Calculations on Pt at the Si position in zinc blende SiGe (an ordered alloy, charge +1, spin 1/2, about C3v symmetry, nucleus: Ge with 4 Si at 2.40 to 2.41 Å, 6.12 Å from the atom with the most spin, mean of 3 alike) with PBEsol on HSE06 geometries (remark: sensitive to the k-mesh; the isotropic part lacks core polarization) yield a ⁷³Ge Fermi contact hyperfine interaction of -5.53 MHz and a ⁷³Ge anisotropic hf coupling A_aniso (A∥ = A_iso + 2A_aniso) of -0.85 MHz.
Calculations on Sn migration by the interstitial mechanism in rutile GeO2 (space group P42/mnm) (path: the lowest for long-range travel along one line, charge +4) with r²SCAN (remark: not checked against measurements) yield a diffusion barrier at -1.5% volume change under isotropic (hydrostatic) strain of 2.387 eV, a diffusion barrier at +1.5% volume change under isotropic (hydrostatic) strain of 2.360 eV, a migration barrier Em (ε_biaxial = -2%, (001) plane) of 2.492 eV, a migration barrier Em (ε_biaxial = +2%, (001) plane) of 2.061 eV, an Em under [100] uniaxial stress at -1% strain (most favourable orientation) of 2.462 eV and an Em under [100] uniaxial stress at +1% strain (most favourable orientation) of 2.393 eV.
With r2SCAN-D4//ωB97X-D3(BJ), we obtain for the gas-phase reaction HfCpCl3 + Si(OH)(NH2)3 → Hf(OSi(NH2)3)CpCl2 + HCl (second reactant: a molecular model of a silanol on nitride; surface modeled: silicon nitride) (remark: not checked against measurements; the new group bends back onto the metal, which a surface may not allow) a ΔH_rxn at 298 K of -15.0 kJ mol⁻¹.
With HSE06 (partly with r2SCAN force constants) + T-matrix and Boltzmann transport, we obtain for W at the C position in 4H-silicon carbide (space group P63mc) (4H crystal, +2 charged defects at 1E20 cm^-3, W relaxes away from the C h-site, interstitial-like with an adjacent vacancy, no scattering by free electrons or holes, direction-averaged) (remark: the same calculation in r2SCAN missed its lab check on dopants that give free carriers; the defect's scattering is probably a little low; from a small supercell, whose images affect the defect strongly) a reduction in lattice thermal conductivity at 300 K of 82 % and a defect-induced thermal resistivity at 300 K of 9.3 m K/kW.